With GW (G0W0 from r2SCAN), we obtain for BaSiB2O6 (P1) (start: r²SCAN) a theoretical band gap of 8.84 eV. With r²SCAN, we obtain for CaNb3O6 (P6322) a net magnetic moment of 0.00 μB/atom.